We ran BEEF-vdW on a neutral Sn self-interstitial (Sn_i) in Nb5SnGe2 [No. 69] (32-site supercell) and found that its near-Fermi-level density of states (DOS, window half-width ≈ 0.4 eV) is 0.536 states/eV per atom.